At the r2SCAN ΔSCF on HSE06 geometries level, a Zr atom (bonded to 7 O at 2.21 to 2.67 Å and 1 Zr at 3.68 Å; 2.0 Å from the defect's centre; 2.4 Å into the amorphous ZrO2 from the interface) at an O vacancy (charge -2; 4.2 Å into the amorphous ZrO2 from the interface) in a stack of a-ZrO2/a-Al2O3 stack (remark: atoms' shifts narrowly missed their lab check; one small model of the interface) shows a Zr 3d core-electron binding energy shift (ΔCEBE), zeroed at the interior average of the amorphous ZrO2 film without the defect of -2.06 eV.